Within rev-vdW-DF2//r²SCAN+rVV10, the reaction O-H* + Ru(C6H6)(chd) → O-Ru(chd)(C6H6·H)* (Ru(C6H6)(chd) = (benzene)(1,3-cyclohexadiene)ruthenium) on amorphous Al2O3 with 7.2 OH per nm² (1.11 nm² cell) (remark: r2SCAN+rVV10 missed its lab check on barriers; a lower path may exist; one patch of a glass that a learned potential made; the slab has a lower form) is found to have a transition-state energy relative to the separated reactants of 1.17 eV.

The reaction Mo(CO)6 → Mo(CO)5* + CO at a full inhibitor layer of (dimethylamino)trimethylsilane (bound by SiMe3(NMe2) + H* → SiC3H9* + C2H7N; 2.8 per nm²) on OH-terminated amorphous SiO2 (4.1 OH nm⁻²) (lateral cell area: 1.45 nm²) was studied in ωB97M-V//r²SCAN+rVV10 (remark: not checked against measurements; one patch of a glass that a learned potential made; the slab has a lower form), where its transition-state energy relative to the separated reactants equals 1.33 eV, its transition-state energy relative to the adsorbed state equals 1.93 eV, its shift of the transition-state energy by the inhibitor, inhibited less uninhibited surface, each at its best site equals 1.12 eV, its reaction energy from the separated reactants to the adsorbed products equals 0.72 eV and its reaction energy including product desorption, relative to the separated reactants equals 0.73 eV.

The reaction WF6 → WF5* + F* at a full inhibitor layer of acetylacetone (enol) (bound by Hacac + NH2* → C5H7O2* + NH3; 3.4 per nm²), less one molecule per cell, on amorphous Si3N4 surface with 4.3 NH2 nm⁻² and 4.3 NH nm⁻² (lateral cell area: 1.16 nm²) was studied in rev-vdW-DF2//r²SCAN+rVV10 (remark: not checked against measurements; an unconfirmed saddle; its edge-sharing tetrahedra may be unusually reactive; one patch of a glass that a learned potential made; the slab has a lower form), where its transition-state energy relative to the separated reactants equals 1.31 eV, its transition-state energy relative to the adsorbed state equals 1.69 eV and its shift of the transition-state energy by the inhibitor, inhibited less uninhibited surface, each at its best site equals 1.63 eV.

Within r²SCAN+rVV10, the reaction [C5H7O2]* + Mo(MeCp)(CO)2(NO) → [C5H7O2]Mo(MeCp)(CO)(NO)* + CO (Mo(MeCp)(CO)2(NO) = dicarbonyl(methylcyclopentadienyl)(nitrosyl)molybdenum) at a full inhibitor layer of acetylacetone (enol) (bound by Hacac → C5H7O2* + ½ H2; 2.7 per nm²) on clean W(110) surface (lateral cell area: 1.48 nm²) (remark: not checked against measurements; a spectator ligand has slipped on or left its metal; an unconfirmed saddle) is found to have a transition-state energy relative to the separated reactants of 1.76 eV and a transition-state energy relative to the adsorbed state of 2.39 eV.

The reaction Ru(tmm)(CO)3 → Ru(tmm)(CO)2* + CO (Ru(tmm)(CO)3 = tricarbonyl(trimethylenemethane)ruthenium) at a full inhibitor layer of (dimethylamino)trimethylsilane (bound by SiMe3(NMe2) + H* → SiC3H9* + C2H7N; 3.0 per nm²) on hydroxylated monoclinic ZrO2 (-111) surface with a bridging OH density of 4.5 nm⁻² (lateral cell area: 1.33 nm²) was studied in rev-vdW-DF2//r²SCAN+rVV10 (remark: not checked against measurements; from a constrained structure, not a true saddle), where its transition-state energy relative to the separated reactants equals 3.84 eV, its transition-state energy relative to the adsorbed state equals 4.23 eV and its shift of the transition-state energy by the inhibitor, inhibited less uninhibited surface, each at its best site equals 2.92 eV.

The reaction HfCl4 → HfCl3* + Cl* at a full inhibitor layer of hexafluoroacetylacetone (enol) (bound by Hhfac → C5HO2F6* + ½ H2; 2.5 per nm²), less one molecule per cell, on clean Ru(0001) surface (lateral cell area: 1.57 nm²) was studied in r²SCAN+rVV10 (remark: not checked against measurements), where its transition-state energy relative to the separated reactants equals -2.54 eV, its transition-state energy relative to the adsorbed state equals 0.43 eV, its shift of the transition-state energy by the inhibitor, inhibited less uninhibited surface, each at its best site equals 0.28 eV and its reaction energy from the separated reactants to the adsorbed products equals -2.74 eV.

Within optB88-vdW//r²SCAN+rVV10, the reaction C4H12NSi* + H2O → C4H13NOSi + H* at a full inhibitor layer of bis(dimethylamino)dimethylsilane (bound by SiMe2(NMe2)2 → SiC4H12N* + C2H6N*; 1.1 per nm²) on pristine (100) surface of TiN (lateral cell area: 1.78 nm²) (remark: r2SCAN+rVV10 missed its lab check on layers' densities and losses; from a constrained structure, not a true saddle; its electronic state is in doubt) is found to have a transition-state energy relative to the separated reactants of 1.73 eV.